Within DSH, stannite-type Cu2CdSiTe4 is found to have a calculated maximum gap around the Fermi energy of 1.422 eV and a calculated E_gap (HOMO-LUMO) of 1.422 eV.
Ag2Al (100) [C2/c, No. 15] (7.1 Å thick film) was studied in HSE, where its calculated Eg equals 0.00 eV.